First-principles data

## K2NaAs (space group P6_3/mmc)
HSE06 results
theoretical band gap Eg: 0.75 eV

## iron diboride (FeB2) (space group Pnma), (2 1 0) face, spin-unpolarized
r²SCAN results
E_surf: 2.77 J/m²

## HfVO4 (space group C2/m)
PBEsol+DMFT at 600 K results
minimum of the magnetic-ion character at the VBM and at the CBM (DMFT, 0 if gapless or if the gap is set by a wide band): 80 %

## Y2CuSe (space group Cmcm)
r²SCAN results
cell volume per atom: 23.0 Å^3/atom

## Cs2VF5 (space group P4/mmm)
r²SCAN+U results
bulk modulus: 25 GPa

## CaIn (space group Pm-3m)
r²SCAN results
cell volume per atom: 28.3 Å^3/atom

## Ag2ZnSiTe4 (space group I-42m)
r²SCAN results
rigidity modulus: 16 GPa
elastic modulus (E): 44 GPa

## Ti5CuSb2 (space group I4/mcm)
r²SCAN results
bulk modulus: 123 GPa

## aluminum tetraoxycarbide (Al4CO4) (space group Cmc2_1)
r²SCAN results
ρ_calc: 2.74 g/cc
formation energy with respect to competing phases: -2 meV per atom
atomisation energy per atom: 6.21 eV/atom

## BaSi2O2N2 (space group Pbcn)
HSE06 results
theoretical minimum vertical gap between the valence and conduction bands: 4.46 eV

## CsSc2F7 (space group Cmmm)
r²SCAN+rVV10, harmonic results
min ω_opt(Γ) (r2SCAN, < 0 if imaginary): 63 cm^-1
highest Γ-point phonon frequency without LO-TO splitting (r2SCAN): 521 cm^-1
min. cell-doubling phonon freq. (r2SCAN, imaginary as negative): -24 cm^-1
largest imaginary phonon frequency (r2SCAN, given as negative, 0 if none): -24 cm^-1
highest frequency in the r²SCAN phonon dispersion: 591 cm^-1

## spinel nickel germanate
HSE06 results
Young's modulus E from the HSE06 hybrid functional: 241 GPa
G_HSE06: 92 GPa
elastic bulk modulus: 206.5 GPa
experiment: bulk modulus 203 GPa

## potassium aluminate (KAlO2) (space group Fd-3m)
HSE06 results
theoretical band gap Eg: 4.56 eV

## indium fluoride (InF3) (space group R-3c), (11-26) face
r²SCAN results
E_surf: 0.81 J/m²

## CoIrO4 (space group Cmmm)
r²SCAN results
largest local moment: 0.20 μB
net magnetization: 0.00 T
absolute value of the spin polarization at EF: 0.00 %
ferromagnetic stabilization energy relative to the lowest competing magnetic order: -4 meV per magnetic atom

## Ni2FeSbO6 (space group R3)
r²SCAN+U results
spin-spiral stabilization energy relative to the most stable collinear configuration: 0.0 meV per magnetic atom
fractional lowering of the spin-twist energy by competing exchange: 0.00 %
angular deviation δθ from collinearity for the nearest twisted spin pair in the magnetic spiral: 0.00 °
spin rotation per unit length along the spiral propagation direction: 0 ° per nm

## Ti8C3N2 (space group C2/m), (2 2 1) face
r²SCAN results
E_surf: 2.01 J/m²

## Ca2Si2AsP3 (space group C2)
AFQMC on cohesion (with the RPA's size correction) results
E_coh (AFQMC): 4.08 eV/atom
correlation fraction of the cohesive energy (E_coh^corr/E_coh): 43.3 %

## Sc6AsTe2 (space group P-62m), no spin
r²SCAN results
cell volume per atom: 21.8 Å^3/atom

## Tl2BiSbTe4 (space group R-3m)
r²SCAN+rVV10 results
rigidity modulus: 21 GPa
elastic modulus (E): 53 GPa

## AlB2-type tantalum diboride
PBEsol results
ρ_calc: 12.42 g/cc
density of states at the Fermi level: 0.32 per eV per atom
experiment: density 12.54 g/cm³ (hexagonal, theoretical density from lattice)

## Sc3MgRu2 (space group P4/mmm)
r²SCAN results
cell volume per atom: 18.9 Å^3/atom

## PtSe (space group P4_2/mmc)
AFQMC on cohesion (against r²SCAN) results
change in cohesive energy on going from DFT to auxiliary-field QMC: 0.17 eV/atom

## scheelite-type CaZnF4
HSE06 results
theoretical band gap Eg: 7.84 eV

## Ca3AsCl3 (space group Pm-3m)
r²SCAN results
bulk modulus: 41 GPa

## scheelite-type potassium pertechnetate (space group I4_1/a), (0 0 1) face
r²SCAN results
ionization potential: 7.92 eV

## InOF (space group Fddd), (101) surface
r²SCAN results
E_surf: 0.91 J/m²

## RbZnSn3 (space group Cmcm)
r²SCAN results
ρ_calc: 5.79 g/cc
formation energy with respect to competing phases: 70 meV per atom
atomisation energy per atom: 2.55 eV/atom
density of states at the Fermi level: 0.27 per eV per atom

## C7H2N2S2F3 (space group P-1), (0 0 1) face
r²SCAN+rVV10 results
E_surf: 0.12 J/m²

## Cs2MnF5 (space group P4/mmm)
r²SCAN+DMFT at 600 K, paramagnetic results
maximum DMFT instantaneous local moment √⟨m_z²⟩: 3.96 μB
maximum single-axis long-lived local moment of the paramagnetic phase from DMFT: 3.91 μB
theoretical energy gap of the paramagnetic state from dynamical mean-field theory: 2.74 eV

## BaIn2Te4 (space group Cccm)
r²SCAN+rVV10 results
bulk modulus: 24 GPa

## Rb3DyO3 (space group C2/m), (1 1 -1) face
r²SCAN+rVV10 results
E_surf: 0.37 J/m²